Compound & Space group & Functional & Remark & Formation energy [eV per atom] \\
\hline
Cu$_{2}$SiSe$_{3}$ & Cmc2$_{1}$, #36 & r2SCAN & - & -0.35 \\
Zn$_{7}$Sb & P$\bar{6}$m2, #187 & MACE-MPA-0 (machine-learned potential) & - & 0.10 \\
CsGeFBr$_{2}$ & P2$_{1}$/m, #11 & HSE06 & - & -1.65 \\
VFe2 & Immm & MACE-MPA-0 (machine-learned potential) & - & -0.10 \\
HfZr$_{3}$V$_{4}$Ge$_{4}$ & I4mm, #107 & HSE06 & - & -0.80 \\
Co2FeZn & P4/mmm & HSE06 & doubtful: it relaxed to a cell whose proportions differ from the given one's by over 8% & -0.18 \\
Ba$_{2}$SrMg & F$\bar{4}$3m, #216 & MACE-MPA-0 (machine-learned potential) & - & 0.07 \\
CaMg2NP & P4/mmm & PET-OMAD-S (machine-learned potential) & - & -0.88 \\
Na$_{2}$LaScTe$_{4}$ & P2/m, #10 & r2SCAN & - & -1.52 \\
ZrTeHI & R3m, #160 & SevenNet-0+D3(BJ) (machine-learned potential) & - & -0.96 \\
Ag$_{2}$SiS$_{3}$ & Cc, #9 & AM05 & - & -0.34 \\
Ta$_{2}$FeZn$_{3}$ & R$\bar{3}$m, #166 & MACE-MPA-0 (machine-learned potential) & not the ground state & -0.02 \\
Al$_{2}$BP$_{3}$ & Imm2, #44 & LDA & - & -0.41 \\
VOsPt$_{2}$ & P4/mmm, #123 & PBEsol & - & -0.31 \\
As4KRb3Sr4 & No. 107 & rev-vdW-DF2 & doubtful: it includes the strain energy of another functional's geometry & -0.81 \\
AlIr$_{2}$Sn$_{2}$ & P$\bar{3}$m1, #164 & r2SCAN+SOC & - & -0.39 \\